First-principles data

formula & symmetry & case & functional & remark & result \\
\hline
monoclinic ZrSe2 & C2/m & Cl-on-Se substitution (ClSe), 1/24 substitution & r²SCAN+D3(BJ) & - & cell parameter a 6.539 Å; b-axis length 3.779 Å; cell length c 6.657 Å; avg. dopant–NN distance (3 neighbors) 2.731 Å; relative change in mean atomic volume -1.261 % \\
cubic GaFeMnCr & F-43m & Cu-on-Mn substitution (CuMn), 1/8 substitution & PBEsol & - & cell parameter a 5.626 Å; avg. dopant–NN distance (8 neighbors) 2.469 Å; relative change in mean atomic volume 0.451 % \\
MoCuO4-III & - & As-on-Cu substitution (AsCu), 1/4 substitution & r²SCAN & not the ground state & cell parameter a 4.714 Å; b-axis length 4.954 Å; cell length c 5.806 Å; avg. dopant–NN distance (4 neighbors) 1.996 Å; relative change in mean atomic volume 1.418 % \\
tetragonal OsThSi3 & I4mm & - & r²SCAN & - & cell parameter a 4.242 Å; cell length c 9.951 Å \\